Simulation summary

Mn4WN5 (P63/mmc, #194) | r2SCAN | net magnetization 0.00 μB per atom
Th2PtSi3 (P6/mmm, #191) | r2SCAN | net magnetization 0.00 μB per atom